## bare Al(111) surface, band of the Al-N stretch of N bonded to Al and two C (mixed with the symmetric N-C stretch of CH3 bonded to N; one mode per cell) at the reacting site after the step SiMe3(NMe2) → SiMe3* + NMe2*, simulation cell of 1.1 nm²
r2SCAN+rVV10 results
remark: such values missed their lab check in r2SCAN+rVV10; the product may have lower forms
harm. freq.: 580 cm^-1
harmonic frequency ω of the deuterated analog (D for H): 533 cm^-1

## H-passivated Si(100)-2×1 surface made up of H–Si–Si–H dimers, band of the bend of SiH bonded to three Si (8 modes per cell) at the reacting site before the step Si-H* + Mo(NtBu)2(NMe2)2 → Si-Mo(NtBu)2(NMe2)* + HNMe2, simulation cell of 1.2 nm²
rev-vdW-DF2 results
intensity-weighted band center in the harmonic approximation: 593 cm^-1